ScTaGe (space group P4/nmm)
functional: r2SCAN+rVV10
shear modulus: 52 GPa
Young's modulus of elasticity: 139 GPa

K3Ta2O7 (space group I4/mmm)
functional: r²SCAN
shear modulus: 57 GPa
Young's modulus of elasticity: 144 GPa

La₃P₂Se (space group P-3m1)
functional: r²SCAN
shear modulus: 44 GPa
Young's modulus of elasticity: 110 GPa

Na₃GdBr₆ (space group P2₁/c)
functional: r2SCAN+rVV10
shear modulus: 10 GPa
Young's modulus of elasticity: 25 GPa

Ca₂Pt₂Si (space group C2/c)
functional: r2SCAN+rVV10
shear modulus: 43 GPa
Young's modulus of elasticity: 111 GPa

BaTbAgTe₃ (space group Cmcm)
functional: r²SCAN
shear modulus: 18 GPa
Young's modulus of elasticity: 47 GPa

ZrTi2Ge (space group P42/n)
functional: r²SCAN
shear modulus: 62 GPa
Young's modulus of elasticity: 158 GPa

MgZr3 (space group Pm-3m)
functional: r²SCAN
shear modulus: 42 GPa
Young's modulus of elasticity: 107 GPa

Hf2ZrN2 (space group R-3m)
functional: r2SCAN+rVV10
shear modulus: 146 GPa
Young's modulus of elasticity: 358 GPa

Hf₄BN₂ (space group Cmcm)
functional: GGA-PBEsol
shear modulus: 127 GPa
Young's modulus of elasticity: 319 GPa

BiSb3F20 (space group C2)
functional: r2SCAN+rVV10
shear modulus: 17 GPa
Young's modulus of elasticity: 40 GPa

chalcopyrite AgAlTe₂
functional: r²SCAN
shear modulus: 17 GPa
Young's modulus of elasticity: 47 GPa

CeNi(BO₃)₂ (space group R-3)
functional: r2SCAN+U
shear modulus: 53 GPa
Young's modulus of elasticity: 143 GPa

cubic antiperovskite Sr₃AsN
functional: r²SCAN
shear modulus: 43 GPa
Young's modulus of elasticity: 101 GPa

B19 NbPt
functional: r²SCAN
shear modulus: 106 GPa
Young's modulus of elasticity: 276 GPa

LiCu₆Zn₃ (space group P2₁/m)
functional: r²SCAN
shear modulus: 42 GPa
Young's modulus of elasticity: 113 GPa

LaCo₂As₂ (space group I4/mmm)
functional: GGA-PBEsol
shear modulus: 57 GPa
Young's modulus of elasticity: 146 GPa

BaOsGa₃ (space group Pm-3m)
functional: GGA-PBEsol
shear modulus: 49 GPa
Young's modulus of elasticity: 124 GPa

ThCu₂P₂ (space group P-3m1)
functional: r²SCAN
shear modulus: 43 GPa
Young's modulus of elasticity: 114 GPa

Li₃Cu₄ (space group R3)
functional: r²SCAN
shear modulus: 30 GPa
Young's modulus of elasticity: 79 GPa

BaLa₂(Te₃O₈)(TeO₃)₂ (space group C2/c)
functional: r²SCAN
shear modulus: 27 GPa
Young's modulus of elasticity: 69 GPa

LiScBr4 (space group P2/m)
functional: r2SCAN+rVV10
shear modulus: 11 GPa
Young's modulus of elasticity: 27 GPa

YMn₂GeSi (space group I4mm)
functional: r²SCAN
shear modulus: 60 GPa
Young's modulus of elasticity: 147 GPa

NaC₃ON₃ (space group Pbca)
functional: r2SCAN+rVV10
shear modulus: 5 GPa
Young's modulus of elasticity: 13 GPa